Simulation summary

4H-SiC [P63mc], Al on C's site, in its lowest form at each charge by DD-r2SCAN (remark: the same atoms are lower as another defect; not checked against measurements) -> algebraically smallest eigenvalue of P$_{ij}$, the elastic dipole tensor, in the -1 charge state with E$_{F}$ at the valence-band edge (positive if the crystal expands) 27.4 eV, P$_{2}$ (principal elastic dipole components ordered P$_{1}$ ≤ P$_{2}$ ≤ P$_{3}$, positive = expansive), q = -1, E$_{F}$ = E$_{VBM}$ 27.4 eV, largest eigenvalue of the defect force-dipole tensor at charge -1, with the Fermi level at the valence band edge (positive when the defect expands the lattice) 33.2 eV